Relaxed structures from a DFT study of SiH2Cl2 adsorbed on bare WC(0001), ending in W

They can include metastable forms and reference structures, such as a clean host or a free molecule. Learned potentials proposed many of the starting structures, and made any amorphous part.

A slab (C36Cl2H2SiW48), relaxed in r2SCAN+rVV10 with the first 36 atoms held:
89
Lattice="10.0706 0 0 -5.0353 8.7213 0 0 0 29" pbc="T T F"
W 0 0 5
W 5.035 0 5
W 2.518 1.454 5
W 7.553 1.454 5
W 0 2.907 5
W 5.035 2.907 5
W -2.518 4.361 5
W 2.518 4.361 5
W 0 5.814 5
W 5.035 5.814 5
W -2.518 7.268 5
W 2.518 7.268 5
C 1.679 0 6.416
C 6.714 0 6.416
C -0.839 1.454 6.416
C 4.196 1.454 6.416
C 1.679 2.907 6.416
C 6.714 2.907 6.416
C -0.839 4.361 6.416
C 4.196 4.361 6.416
C -3.357 5.814 6.416
C 1.679 5.814 6.416
C -0.839 7.268 6.416
C 4.196 7.268 6.416
W 0 0 7.833
W 5.035 0 7.833
W 2.518 1.454 7.833
W 7.553 1.454 7.833
W 0 2.907 7.833
W 5.035 2.907 7.833
W -2.518 4.361 7.833
W 2.518 4.361 7.833
W 0 5.814 7.833
W 5.035 5.814 7.833
W -2.518 7.268 7.833
W 2.518 7.268 7.833
C 1.679 0.001 9.252
C 6.714 0.002 9.253
C -0.84 1.455 9.252
C 4.197 1.454 9.253
C 1.678 2.908 9.252
C 6.715 2.909 9.257
C -0.841 4.361 9.254
C 4.197 4.361 9.252
C -3.356 5.813 9.254
C 1.679 5.815 9.252
C -0.839 7.269 9.252
C 4.196 7.268 9.252
W -0.001 0 10.668
W 5.036 0.002 10.671
W 2.518 1.454 10.67
W 7.553 1.455 10.67
W -0.003 2.909 10.671
W 5.036 2.908 10.67
W -2.518 4.36 10.677
W 2.518 4.36 10.668
W -0.002 5.815 10.669
W 5.038 5.812 10.671
W -2.516 7.267 10.669
W 2.517 7.269 10.67
C 6.713 0.002 12.106
C -0.836 1.45 12.101
C 4.198 1.454 12.105
C 1.675 2.908 12.1
C 6.719 2.916 12.13
C -0.851 4.363 12.111
C 4.191 4.362 12.101
C -3.349 5.805 12.112
C 1.677 5.811 12.097
C -0.839 7.269 12.102
C 4.199 7.265 12.1
C -3.359 8.718 12.097
W 2.505 1.444 13.456
W 7.569 1.435 13.502
W 0.022 2.913 13.452
W 5.011 2.911 13.502
W -2.503 4.386 13.523
W 2.51 4.369 13.457
W 0.007 5.815 13.453
W 5.029 5.836 13.452
W -2.521 7.274 13.453
W 2.516 7.253 13.456
W -5.024 8.719 13.457
W -0.011 8.703 13.462
H 7.832 1.478 15.319
H 4.917 3.162 15.319
Si 6.393 2.354 15.516
Cl 7.432 4.153 16.16
Cl 5.863 1.435 17.276

A slab (C36Cl2H2SiW48), relaxed in r2SCAN+rVV10 with the first 36 atoms held:
89
Lattice="10.0706 0 0 -5.0353 8.7213 0 0 0 29" pbc="T T F"
W 0 0 5
W 5.035 0 5
W 2.518 1.454 5
W 7.553 1.454 5
W 0 2.907 5
W 5.035 2.907 5
W -2.518 4.361 5
W 2.518 4.361 5
W 0 5.814 5
W 5.035 5.814 5
W -2.518 7.268 5
W 2.518 7.268 5
C 1.679 0 6.416
C 6.714 0 6.416
C -0.839 1.454 6.416
C 4.196 1.454 6.416
C 1.679 2.907 6.416
C 6.714 2.907 6.416
C -0.839 4.361 6.416
C 4.196 4.361 6.416
C -3.357 5.814 6.416
C 1.679 5.814 6.416
C -0.839 7.268 6.416
C 4.196 7.268 6.416
W 0 0 7.833
W 5.035 0 7.833
W 2.518 1.454 7.833
W 7.553 1.454 7.833
W 0 2.907 7.833
W 5.035 2.907 7.833
W -2.518 4.361 7.833
W 2.518 4.361 7.833
W 0 5.814 7.833
W 5.035 5.814 7.833
W -2.518 7.268 7.833
W 2.518 7.268 7.833
C 1.682 0.001 9.269
C 6.711 0.002 9.253
C -0.836 1.454 9.252
C 4.191 1.45 9.258
C 1.682 2.903 9.265
C 6.711 2.907 9.251
C -0.837 4.361 9.251
C 4.195 4.36 9.251
C -3.354 5.818 9.254
C 1.678 5.814 9.251
C -0.843 7.269 9.264
C 4.198 7.272 9.252
W 0.003 0.002 10.674
W 5.035 0.001 10.679
W 2.518 1.45 10.698
W 7.553 1.456 10.659
W 0.001 2.908 10.67
W 5.03 2.904 10.663
W -2.518 4.362 10.656
W 2.521 4.361 10.663
W 0.002 5.814 10.665
W 5.034 5.816 10.659
W -2.516 7.268 10.69
W 2.518 7.271 10.658
C 6.713 0.002 12.097
C 4.204 1.442 12.123
C -0.837 1.457 12.098
C 1.673 2.921 12.13
C 6.707 2.905 12.085
C -0.842 4.359 12.091
C 4.206 4.364 12.093
C 1.684 5.823 12.083
C 6.701 5.793 12.087
C -0.82 7.267 12.135
C 4.198 7.27 12.089
C -3.349 8.71 12.178
W 7.545 1.453 13.437
W 5.053 2.914 13.443
W 7.543 4.332 13.432
W 5.044 5.795 13.436
W 2.533 7.27 13.431
W 5.079 0.043 13.479
W 9.982 0 13.502
W 2.533 1.487 13.54
W -0.046 2.932 13.459
W 2.548 4.439 13.458
W 0.035 5.774 13.453
W -2.544 7.161 13.527
Cl 1.668 3.086 15.279
Cl -0.704 7.15 15.294
Si -3.391 8.627 15.325
H 0.007 0.082 15.37
H -3.168 8.608 16.79

A slab (C36Cl2H2SiW48), relaxed in rev-vdW-DF2 with the first 36 atoms held:
89
Lattice="10.1008 0 0 -5.0504 8.7475 0 0 0 29.087" pbc="T T F"
W 0 0 5.015
W 5.05 0 5.015
W 2.526 1.458 5.015
W 7.576 1.458 5.015
W 0 2.916 5.015
W 5.05 2.916 5.015
W -2.526 4.374 5.015
W 2.526 4.374 5.015
W 0 5.831 5.015
W 5.05 5.831 5.015
W -2.526 7.29 5.015
W 2.526 7.29 5.015
C 1.684 0 6.435
C 6.734 0 6.435
C -0.842 1.458 6.435
C 4.209 1.458 6.435
C 1.684 2.916 6.435
C 6.734 2.916 6.435
C -0.841 4.374 6.435
C 4.209 4.374 6.435
C -3.367 5.831 6.435
C 1.684 5.831 6.435
C -0.842 7.29 6.435
C 4.209 7.29 6.435
W 0 0 7.857
W 5.05 0 7.857
W 2.526 1.458 7.857
W 7.576 1.458 7.857
W 0 2.916 7.857
W 5.05 2.916 7.857
W -2.526 4.374 7.857
W 2.526 4.374 7.857
W 0 5.831 7.857
W 5.05 5.831 7.857
W -2.526 7.29 7.857
W 2.526 7.29 7.857
C 1.684 0.001 9.28
C 6.734 0.001 9.28
C -0.842 1.459 9.28
C 4.21 1.458 9.281
C 1.683 2.916 9.28
C 6.734 2.917 9.284
C -0.843 4.374 9.281
C 4.21 4.374 9.28
C -3.366 5.83 9.281
C 1.684 5.832 9.28
C -0.842 7.29 9.28
C 4.209 7.29 9.28
W -0.001 0.001 10.701
W 5.051 0.002 10.704
W 2.527 1.458 10.703
W 7.575 1.459 10.701
W -0.003 2.917 10.704
W 5.052 2.916 10.701
W -2.526 4.373 10.709
W 2.526 4.373 10.701
W -0.002 5.832 10.701
W 5.053 5.83 10.704
W -2.524 7.288 10.701
W 2.525 7.291 10.703
C 6.735 0.005 12.142
C -0.841 1.455 12.138
C 4.212 1.461 12.142
C 1.681 2.917 12.137
C -0.855 4.375 12.147
C 4.205 4.373 12.138
C -3.359 5.821 12.147
C 1.681 5.827 12.134
C -0.843 7.288 12.138
C 4.211 7.289 12.137
C -3.37 8.744 12.134
C 6.739 2.925 12.165
W 2.513 1.449 13.496
W 7.59 1.44 13.542
W 0.024 2.924 13.494
W 5.028 2.919 13.542
W 2.518 4.383 13.497
W 0.007 5.832 13.493
W 5.045 5.856 13.494
W -2.529 7.296 13.493
W 2.524 7.275 13.496
W -5.039 8.746 13.497
W -0.011 8.728 13.5
W -2.511 4.399 13.562
H 7.86 1.475 15.373
H 4.923 3.171 15.373
Si 6.401 2.341 15.566
Cl 7.458 4.172 16.183
Cl 5.881 1.441 17.354

A slab (C36Cl2H2SiW48), relaxed in vdW-DF2 with the first 36 atoms held:
89
Lattice="10.3133 0 0 -5.1566 8.9315 0 0 0 29.6989" pbc="T T F"
W 0 0 5.12
W 5.156 0 5.12
W 2.579 1.489 5.12
W 7.735 1.489 5.12
W 0 2.977 5.12
W 5.156 2.977 5.12
W -2.579 4.466 5.12
W 2.579 4.466 5.12
W 0 5.954 5.12
W 5.156 5.954 5.12
W -2.579 7.443 5.12
W 2.579 7.443 5.12
C 1.719 0 6.571
C 6.876 0 6.571
C -0.859 1.489 6.571
C 4.297 1.489 6.571
C 1.719 2.977 6.571
C 6.876 2.977 6.571
C -0.859 4.466 6.571
C 4.297 4.466 6.571
C -3.438 5.954 6.571
C 1.72 5.954 6.571
C -0.859 7.443 6.571
C 4.297 7.443 6.571
W 0 0 8.022
W 5.156 0 8.022
W 2.579 1.489 8.022
W 7.735 1.489 8.022
W 0 2.977 8.022
W 5.156 2.977 8.022
W -2.579 4.466 8.022
W 2.579 4.466 8.022
W 0 5.954 8.022
W 5.156 5.954 8.022
W -2.579 7.443 8.022
W 2.579 7.443 8.022
C 1.719 0.001 9.471
C 6.876 0.002 9.473
C -0.86 1.49 9.473
C 4.299 1.49 9.473
C 1.719 2.978 9.472
C 6.876 2.979 9.478
C -0.862 4.466 9.474
C 4.299 4.466 9.473
C -3.437 5.953 9.474
C 1.72 5.955 9.471
C -0.859 7.444 9.472
C 4.297 7.443 9.472
W 5.158 0.003 10.924
W 10.312 0.001 10.921
W 2.58 1.489 10.923
W 7.734 1.49 10.924
W -0.005 2.978 10.924
W 5.158 2.977 10.924
W 2.579 4.465 10.921
W 7.734 4.465 10.931
W -0.001 5.955 10.92
W 5.159 5.951 10.924
W -2.577 7.442 10.92
W 2.578 7.445 10.923
C 6.878 0.008 12.392
C 4.303 1.495 12.392
C 9.45 1.484 12.388
C 1.716 2.978 12.382
C 6.877 2.981 12.418
C -0.872 4.467 12.394
C 4.295 4.46 12.388
C -3.43 5.944 12.394
C 1.717 5.95 12.379
C -0.86 7.442 12.382
C 4.299 7.441 12.382
C -3.441 8.928 12.379
W 2.564 1.478 13.771
W 7.748 1.471 13.83
W 0.028 2.985 13.768
W 5.135 2.979 13.83
W -2.558 4.5 13.834
W 2.57 4.476 13.771
W 0.007 5.954 13.767
W 5.149 5.983 13.768
W -2.583 7.449 13.767
W 2.576 7.425 13.771
W -5.144 8.93 13.771
W -0.018 8.901 13.772
H 7.958 1.502 15.693
H 5.056 3.177 15.693
Si 6.52 2.363 15.902
Cl 7.571 4.184 16.61
Cl 5.951 1.378 17.66

A slab (C36Cl2H2SiW48), relaxed in rev-vdW-DF2 with the first 36 atoms held:
89
Lattice="10.1008 0 0 -5.0504 8.7475 0 0 0 29.087" pbc="T T F"
W 0 0 5.015
W 5.05 0 5.015
W 2.526 1.458 5.015
W 7.576 1.458 5.015
W 0 2.916 5.015
W 5.05 2.916 5.015
W -2.526 4.374 5.015
W 2.526 4.374 5.015
W 0 5.831 5.015
W 5.05 5.831 5.015
W -2.526 7.29 5.015
W 2.526 7.29 5.015
C 1.684 0 6.435
C 6.734 0 6.435
C -0.842 1.458 6.435
C 4.209 1.458 6.435
C 1.684 2.916 6.435
C 6.734 2.916 6.435
C -0.841 4.374 6.435
C 4.209 4.374 6.435
C -3.367 5.831 6.435
C 1.684 5.831 6.435
C -0.842 7.29 6.435
C 4.209 7.29 6.435
W 0 0 7.857
W 5.05 0 7.857
W 2.526 1.458 7.857
W 7.576 1.458 7.857
W 0 2.916 7.857
W 5.05 2.916 7.857
W -2.526 4.374 7.857
W 2.526 4.374 7.857
W 0 5.831 7.857
W 5.05 5.831 7.857
W -2.526 7.29 7.857
W 2.526 7.29 7.857
C 1.687 0.001 9.295
C 6.731 0.002 9.281
C -0.839 1.458 9.28
C 4.204 1.455 9.285
C 1.687 2.912 9.291
C 6.731 2.916 9.279
C -0.84 4.374 9.279
C 4.208 4.373 9.278
C -3.364 5.835 9.281
C 1.683 5.831 9.278
C -0.846 7.291 9.29
C 4.21 7.293 9.28
W 0.004 0.002 10.707
W 5.05 0.001 10.712
W 2.525 1.455 10.73
W 7.576 1.46 10.693
W 0.001 2.916 10.703
W 5.045 2.913 10.697
W -2.526 4.375 10.69
W 2.528 4.375 10.696
W 0.002 5.832 10.698
W 5.049 5.834 10.693
W -2.524 7.29 10.722
W 2.525 7.293 10.691
C 6.732 0.001 12.135
C -0.837 1.46 12.136
C 6.727 2.913 12.122
C -0.844 4.373 12.129
C 4.216 4.376 12.131
C 1.687 5.839 12.121
C 6.723 5.813 12.126
C 4.212 7.292 12.126
C 4.214 1.446 12.159
C 1.679 2.928 12.164
C -0.824 7.289 12.168
C -3.36 8.736 12.213
W 5.091 0.042 13.519
W 7.568 1.458 13.478
W -0.045 2.941 13.502
W 5.067 2.923 13.484
W 7.566 4.345 13.473
W 2.554 4.45 13.499
W 0.033 5.794 13.495
W 5.058 5.813 13.477
W 2.54 7.292 13.472
W 4.964 8.745 13.543
W 2.539 1.493 13.58
W -2.548 7.187 13.567
Cl 1.677 3.092 15.329
Cl -0.704 7.173 15.346
H -0.005 0.082 15.421
Si -3.404 8.652 15.38
H -3.194 8.629 16.857

A slab (C36Cl2H2SiW48), relaxed in vdW-DF2 with the first 36 atoms held:
89
Lattice="10.3133 0 0 -5.1566 8.9315 0 0 0 29.6989" pbc="T T F"
W 0 0 5.12
W 5.156 0 5.12
W 2.579 1.489 5.12
W 7.735 1.489 5.12
W 0 2.977 5.12
W 5.156 2.977 5.12
W -2.579 4.466 5.12
W 2.579 4.466 5.12
W 0 5.954 5.12
W 5.156 5.954 5.12
W -2.579 7.443 5.12
W 2.579 7.443 5.12
C 1.719 0 6.571
C 6.876 0 6.571
C -0.859 1.489 6.571
C 4.297 1.489 6.571
C 1.719 2.977 6.571
C 6.876 2.977 6.571
C -0.859 4.466 6.571
C 4.297 4.466 6.571
C -3.438 5.954 6.571
C 1.72 5.954 6.571
C -0.859 7.443 6.571
C 4.297 7.443 6.571
W 0 0 8.022
W 5.156 0 8.022
W 2.579 1.489 8.022
W 7.735 1.489 8.022
W 0 2.977 8.022
W 5.156 2.977 8.022
W -2.579 4.466 8.022
W 2.579 4.466 8.022
W 0 5.954 8.022
W 5.156 5.954 8.022
W -2.579 7.443 8.022
W 2.579 7.443 8.022
C 1.722 0.001 9.492
C 6.872 0.002 9.473
C -0.856 1.489 9.473
C 4.292 1.486 9.479
C 1.722 2.973 9.486
C 6.872 2.978 9.471
C -0.857 4.466 9.472
C 4.296 4.466 9.47
C -3.435 5.959 9.474
C 1.718 5.954 9.471
C -0.864 7.444 9.485
C 4.299 7.448 9.472
W 0.003 0.004 10.929
W 5.156 0 10.932
W 7.735 1.493 10.91
W 0.003 2.977 10.924
W 5.15 2.975 10.915
W -2.579 4.468 10.908
W 2.581 4.466 10.915
W 0.002 5.954 10.917
W 5.154 5.959 10.911
W -2.576 7.444 10.946
W 2.577 7.447 10.909
W 2.579 1.485 10.955
C 6.872 0.005 12.379
C -0.854 1.492 12.386
C 4.305 1.474 12.411
C 1.714 2.988 12.422
C 6.868 2.976 12.366
C -0.859 4.464 12.377
C 4.301 4.471 12.376
C 6.862 5.939 12.37
C 1.723 5.959 12.368
C -0.841 7.441 12.425
C 4.301 7.452 12.372
C -3.428 8.92 12.474
W 7.725 1.49 13.749
W 7.721 4.436 13.744
W 5.161 5.929 13.746
W 2.596 7.447 13.74
W 10.215 0 13.827
W 5.209 0.053 13.795
W -0.057 3.007 13.778
W 5.175 2.986 13.755
W 2.612 4.554 13.776
W 0.035 5.915 13.769
W 2.599 1.523 13.866
W -2.613 7.326 13.854
H 0.06 0.066 15.723
Cl 1.704 3.196 15.698
Cl -0.677 7.304 15.722
Si -3.46 8.836 15.687
H -3.261 8.805 17.156
